Calculated properties

Q: What does PBE give for w-BN (space group #186) ([1-100] axis strained uniaxially by +2.4%)?
A: The lowest Γ-point phonon frequency excluding acoustic modes (imaginary reported as negative) is 469.1 cm-1, the mean electronic dielectric constant ε_∞ is 4.641 and the n_∞ (orientational average) is 2.154.
In experiments on unstrained BN (phase not stated), the electronic permittivity is 4.5. In experiments on unstrained BN (zinc blende, F-43m), the refractive index is 2.1 (300 K, infrared).

Task: estimate the rev-vdW-DF2 result for SiC (space group #187) (ε_biax = +2.4% in the (0001) plane).
Answer: lowest Γ-point phonon frequency excluding acoustic modes (imaginary reported as negative) 64.95 cm-1

Q: What does PBE+D3(BJ) give for MoSeTe (space group P-3m1) (+3% biaxial strain in the (0001) plane)?
A: The lowest Γ-point phonon frequency excluding acoustic modes (imaginary reported as negative) is 28.46 cm-1.

Task: estimate the CHGNet 0.3.0 (machine-learned potential) result for the lead tantalum oxide PbTaO3 (space group #221) (under an applied pressure of 20 GPa).
Answer: lowest Γ-point phonon frequency excluding acoustic modes (imaginary reported as negative) 69.83 cm-1

Q: What does rigid-ion Morse (force field) give for SnO2 (space group P6222)?
A: The lowest Γ-point phonon frequency excluding acoustic modes (imaginary reported as negative) is 22.14 cm-1.

Q: What does SevenNet-0 (machine-learned potential) give for Cs2AuCuO2 (space group C2/m)?
A: The lowest Γ-point phonon frequency excluding acoustic modes (imaginary reported as negative) is 36.00 cm-1.

Task: estimate the r²SCAN+rVV10 result for CrSe2 (space group P63/mmc) (-1% biaxial strain in the (0001) plane).
Answer: lowest Γ-point phonon frequency excluding acoustic modes (imaginary reported as negative) 25.21 cm-1

Task: estimate the PBEsol result for an atomically thin sheet of TaAsCl (uniaxial ε = +3.2% along the shortest lattice translation) (remark: doubtful: the cells may differ in a second way, such as a distortion that only some of them made, so their differences needn't come from the stated change).
Answer: lowest Γ-point phonon frequency excluding acoustic modes (imaginary reported as negative) 87.12 cm-1